DFT results

Sc4As2Se3 (C2/m) by BEEF-vdW → enthalpy of formation -1.4 eV/atom
orthorhombic NbCo (Pmma) by HSE06 → enthalpy of formation 0.3 eV/atom
tetragonal VPd (P4/mmm) by TM (remark: doubtful: it includes the strain energy of another functional's geometry) → enthalpy of formation -0.2 eV/atom
PbMg2S3 (P3m1) by LDA → enthalpy of formation -1.1 eV/atom